Calculated properties

## RuTa2CN2 (Pm, no. 6)
HSE06 hybrid DFT results
volume: 11.2 Å³/atom